First-principles data

SiAs₂S₅ (P1̄) by r²SCAN+rVV10 => magnetic moment 0.0 μB/atom
Sm₂MoMn₃Ge₄(001) surface (P4̄m2) by r2SCAN => E_surf 1.4 J/m^2
YBiIn2O6 (P21/m) by r²SCAN+rVV10 => calculated electronic band gap 3.5 eV
lanthanum monofluoride (P3̄m1), NM calculation by r2SCAN => ΔEf -2.7 eV atom⁻¹